Calculated properties

Within DFT (r2SCAN), Co2Pt (Immm, No. 71) is found to have a CIELAB lightness L* of 84, a CIELAB a* of -2, a yellowness (b*) of 1 and a CIELAB chroma C* of 3. Within DFT (r2SCAN), Sc4NiPdCu2 (R-3m, No. 166) is found to have a CIELAB lightness L* of 67, a CIELAB a* of 3, a yellowness (b*) of 10 and a CIELAB chroma C* of 10. Within DFT (r2SCAN), Hf3AuN (Cmcm) is found to have a CIELAB lightness L* of 76, a CIELAB a* of -2, a yellowness (b*) of 2 and a CIELAB chroma C* of 3. Within DFT (r2SCAN), MnNi5Ge (P4/mmm, No. 123) is found to have a CIELAB lightness L* of 83, a CIELAB a* of -2, a yellowness (b*) of 3 and a CIELAB chroma C* of 4. Within DFT (r2SCAN), Ti2Ru (Cmcm, No. 63) is found to have a CIELAB lightness L* of 80, a CIELAB a* of -1, a yellowness (b*) of -1 and a CIELAB chroma C* of 1. TaNbMoRh (P4mm, No. 99) was studied in DFT (r2SCAN), where its CIELAB lightness L* equals 84, its CIELAB a* equals -1, its yellowness (b*) equals 5 and its CIELAB chroma C* equals 5. Within r2SCAN+rVV10, Y5BiSb4 (R-3m) is found to have a CIELAB lightness L* of 69, a CIELAB a* of 0.00, a yellowness (b*) of 0.00 and a CIELAB chroma C* of 0.00. Sc6P2TeSe3 (C2/m) was studied in DFT (r2SCAN), where its CIELAB lightness L* equals 53, its CIELAB a* equals 2, its yellowness (b*) equals -9 and its CIELAB chroma C* equals 9.